Computed values

According to r2SCAN meta-GGA, Lu12Zr10O34(BO4)(PO4) in Cm has a net magnetization of 0.00 Bohr magnetons per atom.
According to r2SCAN meta-GGA, Zn4Ta2O9 in Pbcn has a net magnetization of 0.00 Bohr magnetons per atom.
At the r2SCAN meta-GGA level, Ta9Nb7C12N6 in P-31m shows a net magnetization of 0.00 Bohr magnetons per atom.
At the r2SCAN meta-GGA level, Ba3Si2O7 in P21/c shows a net magnetization of 0.00 Bohr magnetons per atom.
According to r2SCAN meta-GGA, Hf2Ni3Pd3 in P3m1 has a net magnetization of 0.00 Bohr magnetons per atom.
At the r²SCAN+rVV10 level, Ti3TaN4 in Pm-3m shows a net magnetization of 0.00 Bohr magnetons per atom.
According to r2SCAN meta-GGA, CsInF3 in Fm-3m has a net magnetization of 0.00 Bohr magnetons per atom.
According to r²SCAN+rVV10, Ag2SiAs2 in I-42d has a net magnetization of 0.00 Bohr magnetons per atom.
At the r2SCAN meta-GGA level, Ta3NbC in C2/m shows a net magnetization of 0.00 Bohr magnetons per atom.
According to r2SCAN meta-GGA, TaNiPd4Au4 in C2/m has a net magnetization of 0.00 Bohr magnetons per atom.
According to r2SCAN meta-GGA, PdNb9S16 in P-3m1 (remark: the magnetic order is undecided) has a net magnetization of 0.00 Bohr magnetons per atom.
According to HSE06 hybrid DFT, Mg3Zn5Pt4O16 in Cm has a net magnetization of 0.00 Bohr magnetons per atom.
According to r²SCAN+rVV10, NaSbTe2 in C2/c has a net magnetization of 0.00 Bohr magnetons per atom.
According to r2SCAN meta-GGA, BaSrAlTaO6 in P4/nmm has a net magnetization of 0.00 Bohr magnetons per atom.
According to r2SCAN meta-GGA, SrNiBN in P4/nmm has a net magnetization of 0.00 Bohr magnetons per atom.
At the HSE06 hybrid DFT level, DyY2In3O9 in P63cm (remark: 4f moments left out) shows a net magnetization of 0.00 Bohr magnetons per atom.